## WMo2Al8 (C2/m)
MACE-MPA-0 (machine-learned potential) results
formation energy: -0.27 eV/atom